{"compound": "Ce5ThP6 (cerium thorium phosphide)", "space_group": "C2/m, no. 12", "method": "r²SCAN", "states at Fermi level with spin-orbit coupling [per eV per atom]": 0.67}
{"compound": "LaCo6As4 (lanthanum cobalt arsenide)", "space_group": "P-6m2, no. 187", "method": "r²SCAN", "electrons per atom (filled shells, La 5d)": 2.5, "electrons per atom (filled shells, La 4f)": 0.3, "band centre from the Fermi level (filled shells, La 4f) [eV]": -2.02, "electrons per atom (filled shells, Co 3d)": 7.9, "band centre from the Fermi level (filled shells, Co 3d) [eV]": -2.07, "electrons per atom (filled shells, As 4s)": 1.6}
{"compound": "Cs3TaTe4", "space_group": "I-43m", "method": "r²SCAN+rVV10", "mean electron effective mass [m_e]": 0.91}
{"compound": "intermetallic WNi4Pt3", "space_group": "C2/m, no. 12", "method": "r²SCAN", "electrons per atom (filled shells, W 5d)": 4.9, "band centre from the Fermi level (filled shells, W 5d) [eV]": -3.72, "electrons per atom (filled shells, Ni 3d)": 8.8, "band centre from the Fermi level (filled shells, Ni 3d) [eV]": -1.93, "electrons per atom (filled shells, Pt 5d)": 9.0, "band centre from the Fermi level (filled shells, Pt 5d) [eV]": -3.93}